Simulation summary

BEEF-vdW gives the Zn_Hf^0 defect in Zn2Co2Ir2TiHf [P-4m2] (32-atom simulation cell) (remark: doubtful: the average over energy may be far from the value at the Fermi level itself, and can even change the other way) a density of states N(E) averaged over approximately E_F ± 0.4 eV of 0.435 states/eV per atom.
MGGAC gives AlCe3N [Pm-3m] a density of states N(E) averaged over approximately E_F ± 0.4 eV of 0.834 states/eV per atom, a spin polarization near E_F of 41.81 % and a largest on-site spin moment of 0.932 μB.